First-principles data

Q: What does r2SCAN+rVV10 give for KGaGeS4 [C2]?
A: The net moment is 0.0 μB per atom.

Q: What does BEEF-vdW give for TaAgS3 [Cmcm]?
A: The net moment is 0.0 μB per atom.

Task: estimate the r2SCANh result for AgF3 [P6122].
Answer: net moment 0.0 μB per atom

As measured, Mn2FeO4 (spinel) has a saturation moment per atom of 0.221 μB.
Task: estimate the r²SCAN result for Mn2FeO4 [Fd-3m].
Answer: net moment 0.6 μB per atom

Task: estimate the r2SCAN+rVV10 result for NbSiB [Cmcm].
Answer: net moment 0.0 μB per atom

Q: What does r²SCAN give for Cu3GdBa2O6 [P4/mmm]?
A: The net moment is 0.0 μB per atom.

Q: What does r²SCAN give for NbCsN2 [I-42d]?
A: The net moment is 0.0 μB per atom.

Task: estimate the r²SCAN result for TcHgO4 [R-3].
Answer: net moment 0.0 μB per atom

Task: estimate the r²SCAN result for LiBa4CuO4(CO3)2 [I-42m].
Answer: net moment 0.0 μB per atom

Task: estimate the r2SCAN+rVV10 result for Lu3RbO5 [R3m].
Answer: net moment 0.0 μB per atom

Task: estimate the HSE result for TiBe2O4 [R-3].
Answer: net moment 0.0 μB per atom

Task: estimate the r2SCAN0 result for elpasolite ScNaK2F6 [Fm-3m].
Answer: net moment 0.0 μB per atom